Simulation summary

UOI4 (space group I4/m, #87) | a constant relaxation time in r2SCAN with spin-orbit coupling | Seebeck coefficient S at 600 K and zero doping 159 μV/K | n-type Seebeck coefficient S (CRTA, n = 10²⁰ cm⁻³, T = 600 K) 126 μV/K | S (p-type, 10²⁰ cm⁻³, 600 K, constant τ) 163 μV/K
As2Se3 (space group R-3m, #166), temperature: 600 | a constant relaxation time in r2SCAN with spin-orbit coupling | Seebeck coefficient S at 600 K and zero doping -35 μV/K
Bi2IBr (space group C2/m), temperature: 600, bands: hse06 | Boltzmann transport at a constant relaxation time (r2SCAN's bands fitted to HSE06's, with spin-orbit coupling) | Seebeck coefficient S at 600 K and zero doping -16 μV/K